Calculations on AlNb$_6$Te [No. 200] with DFT (r2SCAN) yield an electron-phonon coupling strength of 1.51, a Σλ_ν/λ for the three lowest phonon branches (ν = 1–3) of 16 %, a superconducting critical temperature T$_c$ of 24 K, a superconducting critical temperature T$_c$ (anisotropic calculation) of 26 K, a Tc (McMillan) of 22 K and a critical temperature T$_c$ estimated with the Allen–Dynes equation of 25 K.

Calculations on Nd2Zn17 [R-3m] with DFT (r2SCAN) yield an electron-phonon coupling strength of 0.27, a Σλ_ν/λ for the three lowest phonon branches (ν = 1–3) of 10 %, a SC transition temperature with 4f magnetism ignored of 0.00 K, a superconducting transition temperature from an anisotropic calculation without 4f moments of 0.00 K, a γ (with electron-phonon mass enhancement) of 11 mJ/(K² mol of formula units) and a DOS at E$_F$ summed over both spin channels of 0.20 per eV per atom.

With DFT (r2SCAN), we obtain for MgRhIr2 [Imm2] an electron-phonon coupling strength of 0.27, a Σλ_ν/λ for the three lowest phonon branches (ν = 1–3) of 38 %, a superconducting critical temperature T$_c$ of 0.00 K, a superconducting critical temperature T$_c$ (anisotropic calculation) of 0.00 K, a γ (with electron-phonon mass enhancement) of 5.7 mJ/(K² mol of formula units) and a DOS at E$_F$ summed over both spin channels of 0.48 per eV per atom.

With PBEsol with spin–orbit coupling, we obtain for TlBi2 [P6/mmm] an electron-phonon coupling strength of 1.56, a Σλ_ν/λ for the three lowest phonon branches (ν = 1–3) of 54 %, a superconducting critical temperature T$_c$ of 5.5 K, a superconducting critical temperature T$_c$ (anisotropic calculation) of 5.6 K, a Tc (McMillan) of 5.1 K and a critical temperature T$_c$ estimated with the Allen–Dynes equation of 5.7 K. When TlBi2 (P6/mmm) is measured, the electron–phonon coupling constant is 1.63 (tunnelling) and the superconducting temperature is 6.4 K.

Calculations on AlIrRhY$_2$ [No. 44] with DFT (r2SCAN) yield an electron-phonon coupling strength of 0.52, a Σλ_ν/λ for the three lowest phonon branches (ν = 1–3) of 30 %, a superconducting critical temperature T$_c$ of 1.2 K, a superconducting critical temperature T$_c$ (anisotropic calculation) of 1.7 K, a Tc (McMillan) of 1.4 K and a critical temperature T$_c$ estimated with the Allen–Dynes equation of 1.4 K.

With DFT (r2SCAN), we obtain for RuLaSi$_3$ [No. 107] an electron-phonon coupling strength of 0.47, a Σλ_ν/λ for the three lowest phonon branches (ν = 1–3) of 21 %, a superconducting critical temperature T$_c$ of 1.1 K, a superconducting critical temperature T$_c$ (anisotropic calculation) of 1.3 K, a Tc (McMillan) of 1.3 K and a critical temperature T$_c$ estimated with the Allen–Dynes equation of 1.3 K.

Calculations on AuPtPdHf [No. 119] with PBEsol with spin–orbit coupling yield an electron-phonon coupling strength of 0.16, a Σλ_ν/λ for the three lowest phonon branches (ν = 1–3) of 31 %, a superconducting critical temperature T$_c$ of 0.00 K, a superconducting critical temperature T$_c$ (anisotropic calculation) of 0.00 K, a γ (with electron-phonon mass enhancement) of 3.2 mJ/(K² mol of formula units) and a DOS at E$_F$ summed over both spin channels of 0.29 per eV per atom.

Calculations on NiSrGe [No. 62] with DFT (r2SCAN) yield an electron-phonon coupling strength of 0.33, a Σλ_ν/λ for the three lowest phonon branches (ν = 1–3) of 14 %, a superconducting critical temperature T$_c$ of 0.00 K, a superconducting critical temperature T$_c$ (anisotropic calculation) of 0.00 K, a γ (with electron-phonon mass enhancement) of 5.0 mJ/(K² mol of formula units) and a DOS at E$_F$ summed over both spin channels of 0.54 per eV per atom.

With PBEsol with spin–orbit coupling, we obtain for rock-salt CdTe [Fm-3m] an electron-phonon coupling strength of 1.01, a Σλ_ν/λ for the three lowest phonon branches (ν = 1–3) of 80 %, a superconducting critical temperature T$_c$ of 4.4 K, a superconducting critical temperature T$_c$ (anisotropic calculation) of 5.8 K, a Tc (McMillan) of 4.5 K and a critical temperature T$_c$ estimated with the Allen–Dynes equation of 4.8 K.

With DFT (r2SCAN), we obtain for Pt$_4$MgLa [No. 216] an electron-phonon coupling strength of 0.54, a Σλ_ν/λ for the three lowest phonon branches (ν = 1–3) of 59 %, a superconducting critical temperature T$_c$ of 0.64 K, a superconducting critical temperature T$_c$ (anisotropic calculation) of 0.72 K, a Tc (McMillan) of 0.74 K and a critical temperature T$_c$ estimated with the Allen–Dynes equation of 0.76 K.

With DFT (r2SCAN), we obtain for PdNi$_6$Ca$_3$B$_2$ [No. 166] an electron-phonon coupling strength of 0.12, a Σλ_ν/λ for the three lowest phonon branches (ν = 1–3) of 15 %, a superconducting critical temperature T$_c$ of 0.00 K, a superconducting critical temperature T$_c$ (anisotropic calculation) of 0.00 K, a γ (with electron-phonon mass enhancement) of 6.6 mJ/(K² mol of formula units) and a DOS at E$_F$ summed over both spin channels of 0.21 per eV per atom.

With DFT (r2SCAN), we obtain for Y3RhIn5 [P-62m] an electron-phonon coupling strength of 0.20, a Σλ_ν/λ for the three lowest phonon branches (ν = 1–3) of 15 %, a superconducting critical temperature T$_c$ of 0.00 K, a superconducting critical temperature T$_c$ (anisotropic calculation) of 0.00 K, a γ (with electron-phonon mass enhancement) of 7.7 mJ/(K² mol of formula units) and a DOS at E$_F$ summed over both spin channels of 0.30 per eV per atom.